Simulation summary

double perovskite strontium nickel tungstate (space group I4/m) by DFT (r2SCAN) => E_form -2.66 eV per atom
niobium dioxide (space group Pnma), on the lattice of VO2 by PBE+U => DOS within ~0.4 eV of E_F 0.284 states/eV per atom
gallium aluminum phosphide GaAlP₂ (space group P3m1), at 0.5 GPa by SevenNet-l3i5+D3(BJ) (machine-learned potential) => volume per atom 20.1 Å³/atom
calcium titanium niobium oxide Ca₂TiNbO₆ (space group P4/mmm) by CHGNet 0.3.0 (machine-learned potential) => volume per atom 12.6 Å³/atom
SnGeS₂, two-dimensional structure, on the lattice of SnGeSe2 by HSEsol (remark: doubtful) => ionization potential (IP) 5.91 eV
intermetallic Ru₅Ir (space group P6̄m2), +0.8% uniaxial strain along [1-100] by DFT (PBEsol) => energy relative to the unstrained structure 1.217 meV atom⁻¹, tension-positive uniaxial stress 4.251 GPa
CuAlAsBr (space group I212121), -1.6% biaxial strain in the (001) plane by PET-OMAD-S (machine-learned potential) => energy relative to the unstrained structure 1.940 meV atom⁻¹, direction-averaged in-plane stress σ_ip (positive for tension) -0.820 GPa
titanium niobium nitride TiNbN₂ (space group P2/m) by DFT (LDA) => volume per atom 9.7 Å³/atom